Computed values

| formula | system | method | remark | isotropic ¹⁷O hyperfine coupling [MHz] | principal ¹⁷O hyperfine value (smallest in size) [MHz] | principal ¹⁷O hyperfine value (middle in size) [MHz] | principal ¹⁷O hyperfine value (largest in size) [MHz] |
|---|---|---|---|---|---|---|---|
| amorphous InGaZnO4 with a low mass density of 4.75 g cm⁻³ | O atom (neighbours Ga at 1.83 Å (which has 3 O), In at 2.12 Å (5 O), In at 2.14 Å (6 O); 2.92 Å from the defect) at an O vacancy holding one H (charge 0; as H on metal; the missing O was bonded to 2 Ga and 1 Zn; nearest metals Zn at 1.7 Å, Ga at 1.7 Å, Ga at 2.7 Å, Ga at 3.6 Å and In at 3.8 Å) | LAK on r2SCAN geometries | not checked against measurements; a learned potential made the glass; it may ionize in a larger cell; this form is never the stable one in HSE06 | -63.1 | -54.8 | -55.2 | -79.4 |